Calculated properties

## SiC in P63mc, S on C's site at the Si core of the basal 90° Shockley partial, 4H polytype, Burgers vector 1/3⟨1-100⟩, line along ⟨11-20⟩, glide plane (0001), core structure: glide set, with the single-period reconstruction, one defect per 12.3 Å of line
HSE06 on r²SCAN geometries results
remark: not checked against measurements
most stable charge state at the dislocation core with the Fermi level at mid-gap: 2 e
ground-state charge of the defect in bulk material away from the dislocation, EF at the middle of the band gap: 2 e
charge transition level ε(+2/+1) in the bulk, relative to the VBM: 2.59 eV
charge transition level ε(+1/0) in the bulk, relative to the VBM: 2.80 eV

## gaseous BiMe, name: methylbismuth
binary-encounter-Bethe (BEB) theory on G0W0 levels//ωB97X-D3(BJ) results
remark: not checked against measurements
Maxwellian EII rate coefficient at kT_e = 2 eV: 9.3e-16 m³/s
Maxwellian EII rate coefficient at kT_e = 3 eV: 5e-15 m³/s
Maxwellian EII rate coefficient at kT_e = 5 eV: 2.3e-14 m³/s
Maxwellian EII rate coefficient at kT_e = 10 eV: 8.6e-14 m³/s

## In-Ga-Zn oxide (amorphous, 2:1:2 metal atomic ratio), O atom (neighbours Ga at 1.88 Å (which has 5 O), Zn at 2.04 Å (4 O), In at 2.18 Å (4 O), In at 2.25 Å (6 O); 2.43 Å from the defect) at an O vacancy (charge +2; the missing O was bonded to 2 In and 1 Zn; nearest metals In at 1.7 Å, In at 2.4 Å, Zn at 2.8 Å, Ga at 3.1 Å and Zn at 3.5 Å)
r²SCAN results
remark: such values missed their lab check; a learned potential made the glass
¹⁷O NMR quadrupolar coupling parameter C_Q: 2.75 MHz
quadrupolar asymmetry: 0.42

## first intermediate in the aqueous cleavage of the Sn-O bond of Sn(OH)3-OIn(OH)2(H2O) (a cluster model of an oxide of In, Ga, Zn or Sn, such as IGZO or ITO) by HF with H3O⁺, 3 further explicit waters, etchant at 1 mol/L, its parts already together, a path on which the metal first binds the new group; at this point: with the bond whole and a new group other than water on the metal
B3LYP-D4/C-PCM results
tin–oxygen separation along the bond to the leaving group: 2.145 Å
new-bond length d(Sn–F): 2.039 Å
∠(new ligand–central atom–leaving group): 86 degrees

## H-terminated Ge(110) (one H per top Ge atom) with 1.5 HCl per nm² adsorbed, 1.36 nm² slab cell
HSE06//r²SCAN+rVV10 results
remark: a rebuilt layer, which a real surface needn't reach; r2SCAN+rVV10 missed its lab check on level shifts
vacuum potential energy step change from the unmodified surface, relative to the deep-slab potential: 0.46 eV

## bixbyite In2O3 in Ia-3, C on O's site next to F on O's site, charge 0, spin 1/2, about C1 symmetry, nucleus: In with 4 O at 2.11 to 2.23 Å and 1 C at 2.17 Å, 2.17 Å from the atom with the most spin
DD-PBE0 on HSE06 geometries results
remark: this charge is never the stable one; the isotropic part lacks core polarization
isotropic hyperfine coupling constant a_iso for ¹¹⁵In: 60.1 MHz
¹¹⁵In anisotropic HF coupling A_aniso (A∥ = A_iso + 2A_aniso): 18.7 MHz

## elementary step HCOOH* → COOH* + H* on CO-covered Ir(111) with 7.8 preadsorbed CO per nm², slab cell with a surface area of 1.03 nm²
RPBE//rev-vdW-DF2 results
remark: the layer rearranges into a higher form than its reference, and a lower one may exist; the saddle is mainly another motion than the bond's breaking; the reactant is unbound in this method, so this means little
barrier height from the adsorbed reactant to the transition state: 0.86 eV

## In-Ga-Zn oxide (amorphous, 2:1:1 metal atomic ratio), Zn atom (bonded to 4 O; 3.48 Å from the defect) at an O vacancy (charge +2; the missing O was bonded to 2 In, 1 Ga and 1 Zn; nearest metals In at 2.1 Å, Ga at 2.4 Å, In at 2.7 Å, Zn at 2.7 Å and In at 3.5 Å)
LAK on r²SCAN geometries results
remark: such values missed their lab check; a learned potential made the glass
zinc-67 quadrupolar coupling C_Q: -19.4 MHz

## amorphous In-Ga-Zn oxide (In:Ga:Zn = 2:1:3), O atom (neighbours Zn at 1.94 Å (which has 4 O), Ga at 2.01 Å (5 O), Zn at 2.12 Å (4 O), In at 2.33 Å (6 O); 3.14 Å from the defect) at an O vacancy (charge +2; the missing O was bonded to 2 Ga and 2 Zn; nearest metals Ga at 1.9 Å, Zn at 2.4 Å, Ga at 2.4 Å, Zn at 2.5 Å and Zn at 3.6 Å)
r²SCAN results
remark: such values missed their lab check; a learned potential made the glass; includes a lasting rearrangement of the glass
¹⁷O NMR quadrupolar coupling parameter C_Q: -3.39 MHz
quadrupolar asymmetry: 0.59

## gaseous ZnF(NH2), name: amidofluorozinc
binary-encounter-Bethe (BEB) theory on G0W0 levels//ωB97X-D3(BJ) results
remark: this method missed its lab check
maximum total ionisation cross section by electron impact: 6.82 Å²

## H-passivated InN(0001), reaction N2H4(g) + H* → N2H3* + H2(g) (exchange with a surface group; the molecule's H atom bonds to the surface group's H atom, and the rest of the molecule stays on the surface) at a surface In atom, H on 3 of every 4 surface atoms, 1.30 nm² slab cell
r²SCAN+rVV10 results
remark: not checked against measurements; other bonds change too
ΔE‡ (from the adsorbed state): 0.86 eV
relative energy of the transition state (zero = separated reactants): -1.12 eV
reverse barrier (from the adsorbed state): 0.70 eV
overall reaction barrier, maximum energy rise from any state to a subsequent state, including product desorption: 0.89 eV

## In-Ga-Zn oxide (amorphous, 1:3:6 metal atomic ratio), O atom (neighbours Ga at 1.81 Å (which has 4 O), Zn at 1.92 Å (4 O), Zn at 1.97 Å (4 O)), melt-quench model no. 8, without defects
r²SCAN ΔSCF results
remark: not checked against measurements; a learned potential made the glass
O 1s core-level shift (CLS) from the mean O binding energy in the pristine film: -0.14 eV